- Mg₃Zn₃SSe₅ (Cm, monoclinic), under biaxial strain of +1.5% in the (001) plane: DFT-PBE hole effective mass (harmonic mean over directions) 0.386 m_e, E_strain 3.173 meV per atom, average of the two in-plane principal stresses (tension taken as positive) 1.418 GPa
- Mn₃Fe₂RuAs₃ (Amm2, orthorhombic), ε = +1.6% along [100], all other strain components zero: DFT-PBE calculated bandgap 0.00 eV